Calculated properties

Calculations on Eu<sub>2</sub>STe (space group P4/mmm) with DFT-PBEsol yield a net magnetic moment of 3.48 μB/atom.
Calculations on CdCr2VO6 (space group R3) (+1% uniaxial strain along [11-20]) with HSEsol yield a net magnetic moment of 0.70 μB/atom.
With DFT-r2SCAN, we obtain for Co<sub>6</sub>RhRu<sub>3</sub> (space group P3m1) (+4.5% [1-100] uniaxial strain) a net magnetic moment of 1.07 μB/atom.
Calculations on Cu<sub>5</sub>Ag<sub>4</sub>Co<sub>3</sub> (space group P3m1) with DFT-PBEsol yield a net magnetic moment of 0.42 μB/atom.
With DFT-PBEsol, we obtain for Co<sub>3</sub>Fe<sub>2</sub>Re<sub>3</sub> (space group Pm) a net magnetic moment of 0.00 μB/atom.
With DFT-PBEsol, we obtain for FeSc<sub>2</sub>C<sub>2</sub> (space group C2/m) a net magnetic moment of 0.10 μB/atom.
Calculations on Co<sub>3</sub>Cr (space group I4/mmm) with MVS (remark: doubtful) yield a net magnetic moment of 0.41 μB/atom.
With r²SCAN+rVV10, we obtain for Al<sub>2</sub>PtRh<sub>2</sub>IrMn<sub>2</sub> (space group I-4) a net magnetic moment of 1.14 μB/atom.
Calculations on MgNi<sub>8</sub> (space group I4/mmm) with DFT-PBEsol yield a net magnetic moment of 0.41 μB/atom.
Calculations on VZrSnTe<sub>6</sub> (space group Cm) with DFT-HSE06 yield a net magnetic moment of 0.19 μB/atom.
Calculations on Y2FeC (space group Immm) (+1% biaxial strain in the (001) plane) with DFT (LDA) yield a net magnetic moment of 0.15 μB/atom.
With mTASK, we obtain for Sn<sub>2</sub>Mn<sub>3</sub> (space group Pnma) (biaxially strained by -2.25% in the (001) plane) a net magnetic moment of 2.09 μB/atom.
With DFT-PBEsol, we obtain for Al<sub>2</sub>Mn<sub>2</sub>Ba (space group I4/mmm) a net magnetic moment of 0.00 μB/atom.
Calculations on Ga<sub>4</sub>Mn<sub>2</sub>Sc (space group I4/mmm) with DFT-PBEsol yield a net magnetic moment of 0.50 μB/atom.
Calculations on CrLiTe<sub>2</sub> (space group P-3m1) (UUD spin structure) with mTASK yield a net magnetic moment of 0.25 μB/atom.
Calculations on CoPt2 (space group I4/mmm) (-1% biaxial strain in the (001) plane) with DFT (LDA) yield a net magnetic moment of 0.83 μB/atom.
With TM, we obtain for CoAu6Al (space group P4/mmm) (remark: not the ground state) a net magnetic moment of 0.00 μB/atom.
Calculations on La2VAlO6 (space group P4/mmm) with DFT (LDA) yield a net magnetic moment of 0.20 μB/atom.
Calculations on MnFeCo3Ni3 (space group Cccm) (+2% biaxial strain in the (001) plane, other dimensions held) with DFT-PBEsol yield a net magnetic moment of 1.47 μB/atom.
Calculations on MnFe8Co3Pd4 (space group P4mm) with DFT-r2SCAN yield a net magnetic moment of 2.16 μB/atom.
Calculations on VTe (space group Cmcm) (biaxially strained by -2% in the (001) plane) with PBEsol+SOC yield a net magnetic moment of 0.00 μB/atom.
Calculations on Mg5CrNi2O8 (space group P4/mmm) with DFT-r2SCAN yield a net magnetic moment of 0.45 μB/atom.
With DFT-PBEsol, we obtain for Mn<sub>7</sub>S<sub>2</sub>Te<sub>5</sub> (space group R3m) (lattice parameters set to Zn<sub>7</sub>S<sub>2</sub>Te<sub>5</sub> values) a net magnetic moment of 2.26 μB/atom.
With DFT-PBEsol, we obtain for Fe<sub>2</sub>NbCa<sub>3</sub>S<sub>9</sub> (space group P-3m1) a net magnetic moment of 0.43 μB/atom.
Calculations on PdFe<sub>7</sub> (space group I4/mmm) (lattice parameters set to Fe<sub>7</sub>Ni values) with N12 yield a net magnetic moment of 2.09 μB/atom.
Calculations on Ni<sub>4</sub>Pt<sub>2</sub>Fe<sub>3</sub>Mn<sub>3</sub> (space group P2/m) with DFT-r2SCAN yield a net magnetic moment of 1.95 μB/atom.
With mBEEF, we obtain for Ti<sub>2</sub>RuO<sub>6</sub> (space group P312) (biaxially strained by +1.5% in the (0001) plane) a net magnetic moment of 0.22 μB/atom.
With WC, we obtain for FeRh<sub>5</sub> (space group P4/mmm) (at 15 GPa) (remark: not the ground state) a net magnetic moment of 0.32 μB/atom.
With DFT-PBEsol, we obtain for MnCoSn (space group I4mm) a net magnetic moment of 1.52 μB/atom. Measurements on MnCoSn (Ni2In type, P63/mmc) find a saturation moment per atom of 0.7 μB.
Calculations on Cu<sub>7</sub>Ni<sub>5</sub> (space group Cmmm) with BEEF-vdW yield a net magnetic moment of 0.09 μB/atom.
With DFT-PBEsol, we obtain for Ni<sub>3</sub>Pt<sub>5</sub>Fe<sub>2</sub> (space group C2/m) (under uniaxial strain of +2% in the [010] direction, other dimensions fixed) a net magnetic moment of 0.96 μB/atom.
Calculations on Sn<sub>3</sub>V<sub>2</sub>S<sub>2</sub>Se<sub>8</sub> (space group P3m1) with TASK yield a net magnetic moment of 0.14 μB/atom.